First-principles data

monoclinic ZrO2 (space group P21/c), Ga on Zr's site next to a vacancy of O, charge +2, spin 1/2, on the O site with 3 Zr at a mean 2.09 Å, about C1 symmetry, nucleus: Zr with 6 O at 2.02 to 2.20 Å, 2.18 Å from the atom with the most spin; DD-PBE0 on HSE06 geometries; CQ(⁹¹Zr) -76.2 MHz; N↑ − N↓ in the atom's Voronoi cell -0.017 electrons